Calculated properties

dissociation of adsorbed MoO$_{2}$I$_{2}$ into adsorbed MoOI$_{2}$ and O on I-precovered Mo(321) (5.4 I atoms per nm²), surface cell area 1.11 nm²
functional: rev-vdW-DF2
remark: the barrier may be far too high, as the path may not begin at the reactant's lowest pose
d(Mo–O) at the transition state for the bond being cleaved: 2.55 angstrom
magnitude of the imaginary frequency at the transition state in the rigid-slab approximation: 82 1/cm
transition-state net Bader charge of the adsorbate: -1.85 e
ZPE(TS) − ZPE(reactant state): -0.01 eV